First-principles data

Calculations on the francium indium gallium iodide Fr$_{2}$InGaI$_{6}$ (space group Fm$\bar{3}$m) with r2SCAN+rVV10 yield a conduction-band effective mass of 0.19 mₑ.
With r2SCAN with spin–orbit coupling, we obtain for CsAtBr$_{4}$ (space group C2/c) a valence-band spin splitting Δ$_{v}$ of 0.00 meV, a VB spin-splitting coefficient α of 0.00 eV Å, a CB spin splitting of 0.00 meV and a k-linear conduction-band spin-splitting coefficient of 0.00 eV Å.
With r2SCAN, we obtain for the scandium magnesium titanium nitride Sc$_{2}$MgTiN (space group P4/mmm) a ratio of absorption cross-section to particle volume for a small sphere suspended in water at wavelengths of 400 to 700 nm of 17 μm²/μm³ and a ratio of absorption cross-section to particle volume for a small sphere suspended in water at wavelengths of 700 to 1350 nm of 6.2 μm²/μm³.
Calculations on the lanthanum platinum phosphide La$_{2}$Pt$_{4}$P$_{3}$ (space group I$\bar{4}$m2) with r2SCAN (remark: metallic, and in good metals electrons carry most of the heat) yield a B/G of 2.84, a v$_{l}$ of 4.43 km s⁻¹, a shear wave velocity of 2.17 km s⁻¹, a Debye velocity of 2.43 km s⁻¹, a Debye temperature (Θ$_{D}$) of 272 K and a κ$_{L}$,min of 0.69 W/m·K.
With r2SCAN, we obtain for intermetallic Y$_{2}$Mg$_{2}$Cu$_{3}$ (space group C2/m) an unscreened plasma energy of the conduction electrons of 3.04 eV, a minimum unscreened ħω_p over polarizations of 2.50 eV, a lowest plasmon energy of 12.16 eV, a localised surface plasmon Q factor (−ε$_{1}$/ε$_{2}$) for 633 nm light of 0.47, an absorptance averaged over the solar spectrum in the opaque limit of 37 % and a daylight transmittance of a 10 nm film of 32 %.
Calculations on the tantalum iron nitride Ta$_{3}$FeN (space group Cmcm) with r2SCAN yield an electronic density of states at the Fermi level N(E$_{F}$) of 0.57 per eV per atom.
Calculations on the platinum aluminum silicide Pt$_{4}$AlSi$_{3}$ (space group Pm) with r2SCAN yield a mean net atomic charge of Pt from Bader analysis of -1.40 e, a mean net atomic charge of Al from Bader analysis of 2.16 e and a mean net atomic charge of Si from Bader analysis of 1.15 e.
Calculations on SrCaNi2As2 (space group P-3m1) with r2SCAN yield a mean atomic volume of 20.4 Å^3/atom.
With r2SCAN, we obtain for RbHTeOF$_{4}$ (space group C2/c) a ΔE(VB1–VB2) of 0.00 eV.
Calculations on Ca2Ni2GeSi (space group P4mm) with r2SCAN yield a mean net atomic charge of Ca from Bader analysis of 1.33 e, a mean net atomic charge of Ni from Bader analysis of -0.48 e, a mean net atomic charge of Ge from Bader analysis of -0.96 e and a mean net atomic charge of Si from Bader analysis of -0.73 e.
With r2SCAN, we obtain for Ti4CrAu3 (space group P4/mmm) a worst-axis ρ$_{0λ}$ of 74.4 ×10⁻¹⁶ Ω m².
Calculations on the lithium lead chloride Li$_{2}$Pb$_{5}$Cl$_{12}$ (space group C2/m) with r2SCAN+rVV10 yield a lead 6s occupation number per atom of 2.0, a lead 6s band centre (filled states only, valence band top at zero) of -6.24 eV, a lead 6p occupation number per atom of 1.2, a chlorine 3p occupation number per atom of 5.5 and a chlorine 3p band centre (filled states only, valence band top at zero) of -2.07 eV.
Calculations on Ca4Ag3Bi8 (space group P-4m2) with r2SCAN+rVV10 yield a hyperbolic spectral bandwidth Δ(ħω) of 0.00 eV and an average interband contribution to Im(ε) in the 800–2500 nm range of 45.
With r2SCAN, we obtain for Sc$_{3}$Ru$_{3}$BP$_{2}$ (space group P$\bar{6}$2m) a reflectivity at 450 nm of 49 %, a reflectivity at 550 nm of 54 %, a reflectivity at 633 nm of 56 % and a reflectivity at 650 nm of 57 %.
With r2SCAN+U, we obtain for NaTl2PuCl6 (space group P21/c) a V$_{zz}$ at the Na nucleus of 0.159 ×10²¹ V/m², a η of the EFG at Na of 0.44, an unsigned quadrupole coupling constant (QCC) of Na of 0.401 MHz, a highest zero-field quadrupole resonance frequency of the Na nuclei of 0.207 MHz, a V$_{zz}$ at the Tl nucleus of -3.56 ×10²¹ V/m² and a η of the EFG at Tl of 0.29.
With r2SCAN+rVV10, we obtain for PtS$_{4}$F (space group P$\bar{1}$) an effective electron mass along a direction 22° from [010] of 0.91 mₑ, a m$_{e}$* (21° from [100]) of 0.99 mₑ and a m$_{e}$* at 12° from the ab-plane normal of 1.9 mₑ.